Simulation summary

Task: estimate the r²SCAN result for K₃ThF₇ in Cm, No. 8.
Answer: hole effective mass at 7° from the normal to the ab plane 14 m0 and hole eff. mass (b direction) 17 m0

Q: What does r²SCAN give for Fr3WH7 in Fmm2?
A: The average net Bader charge per Fr atom is 0.80 e, the average net Bader charge per W atom is 1.45 e and the average net Bader charge per H atom is -0.55 e.